crystal  case  method  remark  electronic reaction energy [eV]  reaction free energy with each gas at 1 bar (200 °C) [eV]  reaction free energy with each gas at 1 bar (300 °C) [eV]  reaction free energy with each gas at 1 bar (400 °C) [eV]
the reaction Ir(cod)Cp(g) + 35/4 CH3OH(g) → Ir(s) + 35/4 CO(g) + 13 CH4(g)  cod: 1,5-cyclooctadiene  optB88-vdW//rev-vdW-DF2  this method missed its lab check, putting depositions too far uphill  -1.36  -10.90  -12.60  -14.29